First-principles data

Formula, Space group, Theory, Plasma frequency [eV], Rms Fermi velocity [×10⁵ m/s], Resistivity times mean free path [×10⁻¹⁶ Ω m²], Lowest plasma frequency [eV], Highest plasma frequency [eV], Resistivity times mean free path along best axis [×10⁻¹⁶ Ω m²]
Sr₂Ge₂Bi, "P4/mbm, No. 127", r2SCAN+rVV10, 3.46, 7.48, 31.5, 3.25, 3.86, 22.0